Calculated properties

At the DFT-LDA level, the (100) surface plane of Cd₂SSe (Pmn2₁, No. 31) (4.2 Å film) shows a mean distance to the nearest neighbour of 2.453 Å, a distance between the film's outermost nuclei of 2.689 Å and a shortest distance between two atoms of 2.419 Å. According to r²SCAN, the (11-20) surface of MgZn2Se3 (P3m1) (8.1 Å film) has a mean distance to the nearest neighbour of 2.423 Å, a distance between the film's outermost nuclei of 6.668 Å and a shortest distance between two atoms of 2.381 Å. According to GGA-PBEsol, a (110) film of NiFe (about 9 Å thick ({100} on the underlying cubic axes), with Mn for the outermost Fe) has a mean distance to the nearest neighbour of 2.445 Å, a height between the outermost atoms of 7.346 Å and a distance from a replaced site to the nearest atom of the rest of the film of 2.496 Å. According to GGA-PBEsol, the (101̄0) surface plane of NW (P6₃mc, No. 186) (5.0 Å film) has a mean distance to the nearest neighbour of 1.913 Å, a distance between the film's outermost nuclei of 3.473 Å and a shortest distance between two atoms of 1.913 Å. According to PBE+D3(BJ), a sheet of Bi3SbTe6 (Cm) (1 layer) has a mean distance to the nearest neighbour of 3.056 Å, a height between the outermost atoms of 7.563 Å, a lattice constant a of 4.319 Å and a lattice constant b of 7.493 Å. At the rev-vdW-DF2 level, a two-dimensional crystal of Br₆CrFe (R3, No. 146) (2 layers) (remark: not the ground state) shows a mean distance to the nearest neighbour of 2.507 Å, a height between the outermost atoms of 9.018 Å and a mean spacing of the layers of 6.108 Å. At the PBE+D3(BJ) level, a two-dimensional crystal of GaIn₃Se₂Te₂ (Cm, No. 8) (2 layers) shows a mean distance to the nearest neighbour of 2.656 Å, a height between the outermost atoms of 14.26 Å and a mean spacing of the layers of 8.580 Å. According to GGA-PBEsol, a (110) slab of HgTe (about 12 Å thick, with S for the outermost Te) has a mean distance to the nearest neighbour of 2.656 Å, a height between the outermost atoms of 8.747 Å and a distance from a replaced site to the nearest atom of the rest of the film of 2.542 Å. At the GGA-PBE level, the (11-20) surface of GaAlNAs (R3m) (5.3 Å film) shows a mean distance to the nearest neighbour of 2.041 Å, a distance between the film's outermost nuclei of 4.595 Å and a shortest distance between two atoms of 1.845 Å. At the GGA-PBE level, the (0001) surface plane of alpha-Zr (7.8 Å film) shows a mean distance to the nearest neighbour of 3.110 Å, a distance between the film's outermost nuclei of 4.980 Å and a shortest distance between two atoms of 3.110 Å. At the r²SCAN level, the (10-10) surface of MoAl5 (P6322) (8.5 Å film) shows a mean distance to the nearest neighbour of 2.659 Å, a distance between the film's outermost nuclei of 7.028 Å and a shortest distance between two atoms of 2.596 Å. At the GGA-PBEsol level, the (100) surface plane of O₂Zr (Pca2₁, No. 29) (7.9 Å film) shows a mean distance to the nearest neighbour of 2.019 Å, a distance between the film's outermost nuclei of 7.161 Å and a shortest distance between two atoms of 2.013 Å.